First-principles data

With rev-vdW-DF2, we obtain for Ru(chd)(CO)3 adsorbed on Ru(10-15) precovered with 5.9 O per nm² (1.69 nm² cell, chd: 1,3-cyclohexadiene) (remark: a ligand is bound by another atom than usual; the layer rearranges into a higher form than its reference, and a lower one may exist; an adsorbed state may be short-lived; the search may have missed a lower arrangement of the layer) a longest C-O bond length in the adsorbate of 1.25 Å.